DFT results

| compound | space group | theory | result |
|---|---|---|---|
| trigonal Ir2PdZn6 | #162 | DFT-r2SCAN | mean Bader charge (Ir) -0.84 e; mean Bader charge (Pd) -0.52 e; mean Bader charge (Zn) 0.37 e |
| orthorhombic RbKZnPb | #38 | DFT-r2SCAN | mean Bader charge (Rb) 0.69 e; mean Bader charge (K) 0.73 e; mean Bader charge (Zn) -0.23 e; mean Bader charge (Pb) -1.19 e |
| orthorhombic CoZnSn | #62 | DFT-r2SCAN | mean Bader charge (Co) -0.38 e; mean Bader charge (Zn) 0.17 e; mean Bader charge (Sn) 0.21 e |
| Na3Gd(BO3)2 | P21/c | DFT-r2SCAN | mean Bader charge (Na) 0.88 e; mean Bader charge (Gd) 2.20 e; mean Bader charge (B) 2.39 e; mean Bader charge (O) -1.60 e |
| orthorhombic BaIrH5 | #33 | DFT-r2SCAN | mean Bader charge (Ba) 1.53 e; mean Bader charge (Ir) 0.17 e; mean Bader charge (H) -0.34 e |
| NaLi4Pa3Se8 | R-3m | DFT-r2SCAN | mean Bader charge (Na) 0.85 e; mean Bader charge (Li) 0.91 e; mean Bader charge (Pa) 2.01 e; mean Bader charge (Se) -1.32 e |
| orthorhombic Sr3Pd2Bi3 | #63 | r2SCAN+rVV10 | mean Bader charge (Sr) 1.36 e; mean Bader charge (Pd) -0.86 e; mean Bader charge (Bi) -0.79 e |
| monoclinic Ba3Pd2Ag4 | #12 | DFT-r2SCAN | mean Bader charge (Ba) 1.29 e; mean Bader charge (Pd) -0.88 e; mean Bader charge (Ag) -0.53 e |
| monoclinic Zn2NiIrO6 | #14 | r2SCAN+U | mean Bader charge (Zn) 1.38 e; mean Bader charge (Ni) 1.39 e; mean Bader charge (Ir) 2.22 e; mean Bader charge (O) -1.06 e |
| monoclinic Ag2HgGeSeS3 | #8 | DFT-r2SCAN | mean Bader charge (Ag) 0.42 e; mean Bader charge (Hg) 0.57 e; mean Bader charge (Ge) 1.32 e; mean Bader charge (Se) -0.53 e; mean Bader charge (S) -0.73 e |
| Ca2Ni4ZnSn3 | P-4m2 | DFT-r2SCAN | mean Bader charge (Ca) 1.42 e; mean Bader charge (Ni) -0.58 e; mean Bader charge (Zn) 0.01 e; mean Bader charge (Sn) -0.18 e |
| monoclinic Ba4AgGaS6 | #14 | r2SCAN+rVV10 | mean Bader charge (Ag) 0.29 e; mean Bader charge (Ba) 1.47 e; mean Bader charge (Ga) 1.25 e; mean Bader charge (S) -1.24 e |
| trigonal BiNiSe | #156 | r2SCAN+rVV10 | mean Bader charge (Bi) 0.51 e; mean Bader charge (Ni) 0.04 e; mean Bader charge (Se) -0.55 e |
| tetragonal Hf2ZrSn | #123 | DFT-r2SCAN | mean Bader charge (Hf) 0.47 e; mean Bader charge (Zr) 0.65 e; mean Bader charge (Sn) -1.59 e |
| tetragonal Ba2In3Al4Sn | #115 | DFT-r2SCAN | mean Bader charge (Ba) 1.24 e; mean Bader charge (In) -0.99 e; mean Bader charge (Al) 0.39 e; mean Bader charge (Sn) -1.06 e |
| NiSc2B4O10 | P21/c | r2SCAN+U | mean Bader charge (Ni) 1.32 e; mean Bader charge (Sc) 2.16 e; mean Bader charge (B) 2.43 e; mean Bader charge (O) -1.54 e |
| Sr3LaAl8 | P3m1 | DFT-r2SCAN | mean Bader charge (Sr) 1.21 e; mean Bader charge (La) 1.13 e; mean Bader charge (Al) -0.59 e |
| rhombohedral BaAgAl2 | #166 | DFT-r2SCAN | mean Bader charge (Ba) 1.16 e; mean Bader charge (Ag) -1.90 e; mean Bader charge (Al) 0.37 e |
| cubic CaY6Te8 | #225 | r2SCAN+rVV10 | mean Bader charge (Ca) 1.42 e; mean Bader charge (Y) 1.71 e; mean Bader charge (Te) -1.46 e |
| Y2RuGeSi | C2/m | DFT-r2SCAN | mean Bader charge (Y) 1.61 e; mean Bader charge (Ru) -1.32 e; mean Bader charge (Ge) -1.57 e; mean Bader charge (Si) -0.33 e |
| tetragonal Sr3MgZn2 | #123 | DFT-r2SCAN | mean Bader charge (Sr) 1.19 e; mean Bader charge (Mg) -0.91 e; mean Bader charge (Zn) -1.33 e |
| orthorhombic Ca3LaMg2 | #26 | DFT-r2SCAN | mean Bader charge (Ca) 1.11 e; mean Bader charge (La) 0.16 e; mean Bader charge (Mg) -1.74 e |
| Ca6AsP2N | P21/c | DFT-r2SCAN | mean Bader charge (Ca) 1.40 e; mean Bader charge (As) -2.06 e; mean Bader charge (P) -2.13 e; mean Bader charge (N) -2.10 e |
| monoclinic Tl2CoCl4 | #11 | r2SCAN+U+rVV10 | mean Bader charge (Tl) 0.77 e; mean Bader charge (Co) 1.19 e; mean Bader charge (Cl) -0.68 e |